We ran PBEsol on HSE06 geometries on the complex formed by a N interstitial defect and Hf-site Nb (N_i–Nb_Hf) in baddeleyite-type hafnia (charge -1, spin 1/2, about C1 symmetry, nucleus: Hf with 7 O at 2.03 to 2.27 Å, 3.95 Å from the atom with the most spin) (remark: hardly checked against measurements for such a metal; this charge is never the stable one; the isotropic part lacks core polarization) and found that its isotropic ¹⁷⁷Hf hyperfine coupling a is 7.20 MHz and its axial ¹⁷⁷Hf hyperfine coupling b (A∥ = a + 2b) is 0.28 MHz.